Q: What does CCSD(T)//ωB97X-D3(BJ) give for the gas-phase dissociative ionization e⁻ + B(O)Me → BO⁺ + CH3 + 2 e⁻ (remark: not checked against measurements)?
A: The thermochemical threshold at 0 K is 17.84 eV.

Q: What does B2GP-PLYP-D3(BJ)//ωB97X-D3(BJ) give for the gas-phase dissociative ionization e⁻ + CH2(SiCl3)2 → SiCl3CHSiCl3⁺ (rearranged) + H + 2 e⁻ (parent molecule: bis(trichlorosilyl)methane) (remark: not checked against measurements)?
A: The thermochemical threshold at 0 K is 12.93 eV.

Q: What does CCSD(T)//ωB97X-D3(BJ) give for Br atom elimination from CCl2Br2 upon gas-phase electron capture to leave the CCl2Br⁻ anion (remark: not checked against measurements)?
A: The thermochemical threshold at 0 K is 0.07 eV.

Q: What does B2GP-PLYP-D3(BJ)//ωB97X-D3(BJ) give for the gas-phase ion-pair dissociation e⁻ + SbBr2 → SbBr⁺ + Br⁻ + e⁻ (remark: not checked against measurements)?
A: The thermochemical threshold at 0 K is 7.60 eV.

Q: What does CCSD(T)//ωB97X-D3(BJ) give for the gas-phase DEA reaction SiHCl2I + e⁻ → SiCl2I + H⁻ (remark: not checked against measurements)?
A: The thermochemical threshold at 0 K is 3.07 eV.

Q: What does PBE0-D3(BJ)//ωB97X-D3(BJ) give for the appearance of Cl⁺ from gaseous HfCl3(NC4H8) under electron impact (co-products: HfCl2(NC4H8) + 2 e⁻) (ligand: pyrrolidino) (remark: not checked against measurements)?
A: The thermochemical threshold at 0 K is 18.23 eV.

Q: What does r²SCAN-D4//ωB97X-D3(BJ) give for the gas-phase dissociative ionization e⁻ + C5F12 → n-C3F7 + C2F5⁺ + 2 e⁻ (parent molecule: perfluoropentane)?
A: The thermochemical threshold at 0 K is 12.62 eV.

Task: estimate the B2GP-PLYP-D3(BJ)//ωB97X-D3(BJ) result for the gas-phase DEA reaction CF3CF2CH3 + e⁻ → CF3CF2CH2 + H⁻ (parent molecule: 1,1,1,2,2-pentafluoropropane) (remark: not checked against measurements).
Answer: thermochemical threshold at 0 K 3.88 eV

Task: estimate the r²SCAN-D4//ωB97X-D3(BJ) result for the gas-phase reaction e + HfCl3(O2CH) → HfCl3 + O2CH⁺ + 2e with rearrangement of the cation (remark: not checked against measurements).
Answer: thermochemical threshold at 0 K 13.13 eV

Task: estimate the CCSD(T)//ωB97X-D3(BJ) result for the gas-phase dissociative ionization e⁻ + Si(nPr)Cl3 → SiCl3⁺ + nPr + 2 e⁻ (remark: not checked against measurements).
Answer: thermochemical threshold at 0 K 11.77 eV

Q: What does CCSD(T)//ωB97X-D3(BJ) give for the gas-phase DEA reaction RhFCl + e⁻ → RhF + Cl⁻ (remark: not checked against measurements)?
A: The thermochemical threshold at 0 K is 0.04 eV.

Q: What does ωB97M-V//ωB97X-D3(BJ) give for H atom elimination from PO2H upon gas-phase electron capture to leave the PO2⁻ anion (remark: not checked against measurements)?
A: The thermochemical threshold at 0 K is -0.01 eV.

Task: estimate the ωB97M-V//ωB97X-D3(BJ) result for the appearance of I⁺ from gaseous IrI(CO)2 under electron impact (co-products: Ir(CO)2 + 2 e⁻) (remark: not checked against measurements; includes a large, rough spin-orbit shift).
Answer: thermochemical threshold at 0 K 12.88 eV

Q: What does r²SCAN-D4//ωB97X-D3(BJ) give for the gas-phase dissociative ionization e⁻ + Zr(NHMe)(OMe)3 → Zr(OMe)3 + NHMe⁺ (rearranged) + 2 e⁻ (remark: not checked against measurements)?
A: The thermochemical threshold at 0 K is 9.82 eV.

Q: What does ωB97M-V//ωB97X-D3(BJ) give for the gas-phase DEA reaction ReCl2 + e⁻ → ReCl + Cl⁻ (remark: not checked against measurements; a ground state's spin is unsure)?
A: The thermochemical threshold at 0 K is 0.67 eV.

Task: estimate the r²SCAN-D4//ωB97X-D3(BJ) result for the gas-phase dissociative electron attachment e⁻ + GeMe3(OtBu) → GeMe2(OtBu)⁻ + CH3 (remark: not checked against measurements).
Answer: thermochemical threshold at 0 K 1.58 eV